a-SiO2 surface model carrying 1.4 free OH per square nanometre, recoil ejection of OH from the surface, 8.042 eV center-of-mass recoil of OH along the outward normal, with its O atom 0.11 Å below the highest atom and 1 O-Si bond to the substrate, cell area 1.45 nm², T = 0 K, one trajectory by r2SCAN molecular dynamics (remark: a learned potential made the glass) → net spin moment inside the atomic spheres of the OH at 5.78 fs 0.00 μ_B, net spin moment inside the atomic spheres of the OH at 12.34 fs 0.00 μ_B, net spin moment inside the atomic spheres of the OH at 20.22 fs 0.00 μ_B, net spin moment inside the atomic spheres of the OH at 29.21 fs 0.46 μ_B, net spin moment inside the atomic spheres of the OH at 44.21 fs 0.61 μ_B, net spin moment inside the atomic spheres of the OH at 65.21 fs 0.65 μ_B